Simulation summary

layered LiMoO2 (R-3m), (10-10)-oriented surface, t_film = 8.0 Å / GGA-PBEsol / surface formation energy 1.84 J/m2
cubic CaPdBi (F-43m), (110)-oriented surface, t_film = 4.7 Å / MS-PBEl (remark: doubtful: it includes the strain energy of another functional's geometry) / surface formation energy 0.64 J/m2
rhombohedral BiGaO3 (R-3), (11-20)-oriented surface, t_film = 5.2 Å / GGA-PBEsol / surface formation energy 0.37 J/m2
ScHfGe4 (Amm2), (110) surface, 8.0 Å film / r²SCAN / surface formation energy 1.30 J/m2
TiMoN (I41md), (110) surface, 5.9 Å film / GGA-PBEsol / surface formation energy 2.95 J/m2
orthorhombic Hf2NiC (Cmcm), (110)-oriented surface, t_film = 9.8 Å / HSE (remark: doubtful: it includes the strain energy of another functional's geometry) / surface formation energy 2.70 J/m2
tetragonal CaNi4Sn6 (I-42m), (100)-oriented surface, t_film = 10.1 Å / GGA-PBEsol / surface formation energy 0.98 J/m2
tetragonal Ti6CN2 (P42/mnm), (001)-oriented surface, t_film = 4.6 Å / r²SCAN+D3(BJ)-ATM / surface formation energy 3.10 J/m2
tetragonal TiNb4Mo5 (P4/mmm), (110)-oriented surface, t_film = 9.0 Å / BEEF-vdW (remark: doubtful: it includes the strain energy of another functional's geometry) / surface formation energy 2.53 J/m2
monoclinic Cs2SnHg2Te4 (C2/m), (010)-oriented surface, t_film = 7.0 Å / r²SCAN / surface formation energy 0.18 J/m2
orthorhombic ordered BaSe0.5Te0.5 (Pmmn), (010)-oriented surface, t_film = 6.8 Å / SCAN+rVV10 (remark: doubtful: it includes the strain energy of another functional's geometry) / surface formation energy 0.36 J/m2
orthorhombic Ag2SbS3 (Imm2), (010)-oriented surface, t_film = 11.8 Å / DFT-LDA (remark: doubtful: it includes the strain energy of another functional's geometry) / surface formation energy 0.35 J/m2
hexagonal Sc2SnN (P63/mmc), (10-10)-oriented surface, t_film = 14.1 Å / optB88-vdW (remark: doubtful: it includes the strain energy of another functional's geometry) / surface formation energy 1.84 J/m2
tetragonal V2MnRu3 (P4/mmm), (110)-oriented surface, t_film = 8.5 Å / GGA-PBEsol (remark: not the ground state) / surface formation energy 2.72 J/m2
orthorhombic TiMoAl2 (Imm2), (100)-oriented surface, t_film = 12.2 Å / PET-OMat-S (machine-learned potential) / surface formation energy 1.98 J/m2
orthorhombic Hf3P (Cmcm), (010)-oriented surface, t_film = 5.1 Å / PET-MAD-S 1.6 (machine-learned potential) / surface formation energy 2.08 J/m2
Nb3Rh7 (C2/m), (100) surface, 20.6 Å film / OFR2 (remark: doubtful: it includes the strain energy of another functional's geometry) / surface formation energy 2.49 J/m2
monoclinic SnTaNbO6 (Cm), (010)-oriented surface, t_film = 7.7 Å / MACE-MPA-0 (machine-learned potential) / surface formation energy 0.48 J/m2
tetragonal ZrTiAg (I4mm), (110)-oriented surface, t_film = 8.7 Å / r²SCAN / surface formation energy 1.89 J/m2
tetragonal Hf3Si (I-4), (110)-oriented surface, t_film = 7.6 Å / GGA-PBEsol / surface formation energy 2.11 J/m2
HfPdAs (P-62m), (10-10) surface, 11.5 Å film / rev-vdW-DF2 (remark: doubtful: it includes the strain energy of another functional's geometry) / surface formation energy 1.71 J/m2
tetragonal Mg2LaPd2 (I4/mmm), (100)-oriented surface, t_film = 8.2 Å / r²SCAN+SOC (remark: doubtful: it includes the strain energy of another functional's geometry) / surface formation energy 1.04 J/m2
trigonal BeZn2Se2Te (P3m1), (11-20)-oriented surface, t_film = 9.9 Å / r²SCAN / surface formation energy 0.42 J/m2
BiO2 (C2/c), (110) surface, 15.4 Å film / r²SCAN+D3(BJ) / surface formation energy 1.22 J/m2